Calculated properties

Sc-Mg-Ni compound Sc2MgNi2 (P4/mbm, #127) by r2SCAN -> plasma frequency 3.92 eV, rms Fermi velocity 3.48 ×10⁵ m/s, resistivity times mean free path 12.9 ×10⁻¹⁶ Ω m², lowest plasma frequency 2.78 eV, highest plasma frequency 4.38 eV, resistivity times mean free path along best axis 11.1 ×10⁻¹⁶ Ω m²
C16H18O2 (C2/c, #15) by r²SCAN+rVV10 shifted to the HSE06 gap -> onset of direct absorption at 1 per μm 4.57 eV, calculated onset above band gap 0.03 eV, onset of direct absorption at 10 per μm 4.72 eV, direct absorption at 589 nm 0.00 per μm, efficiency of an ideal solar cell 0.5 μm thick by direct absorption 0.0 %
Y-Ni-Sn compound Y2Ni2Sn3 (Cmcm, #63) by r2SCAN -> volume 21 Å³/atom
niobium tin boride Nb2SnB (P63/mmc, #194) by r2SCAN -> nearest neighbours (Nb–B) 2.26 Å, nearest neighbours (Nb–Sn) 2.97 Å
strontium rhodium silicide Sr2Rh2Si (C2/c, #15) by r2SCAN -> elastic constant (C44) 26.4 GPa, elastic constant (C55) 30.8 GPa, elastic constant (C66) 17.9 GPa, elastic constant (C15) -9.4 GPa, elastic constant (C25) 5.0 GPa, elastic constant (C35) -4.7 GPa
Mn-Pd-Cu compound MnPd5Cu4 (P4/mmm, #123) by r2SCAN -> nearest neighbours (Pd–Cu) 2.57 Å, nearest neighbours (Mn–Pd) 2.66 Å
Zr-Mo-Cr compound ZrMoCr (Imma, #74) by r2SCAN -> mean spins with what they induce (Cr) 1.29 μB
lutetium telluride Lu8Te (P-62m, #189) by r2SCAN -> states at the Fermi level 0.84 per eV per atom
In2Ti3S6 (P-1) by r2SCAN -> band centre from the Fermi level (filled shells, S 3p) -3.83 eV
thallium aluminum chromium selenide Tl3AlCr2Se6 (C2/m, #12) by r2SCAN -> electrons per atom (filled shells, Se 4p) 4.6, band centre from the Fermi level (filled shells, Se 4p) -3.23 eV
Ta-Pd-Au compound Ta6PdAu (Pm-3, #200) by r2SCAN -> wavelength (dip in reflectance) 410 nm, reflectance (dip in reflectance) 59 %
cesium thallium fluoride Cs2TlF5 (C2/m, #12) by r2SCAN -> mean Bader basin volume (Cs) 34.3 Å³, mean Bader basin volume (Tl) 15.1 Å³, mean Bader basin volume (F) 16.5 Å³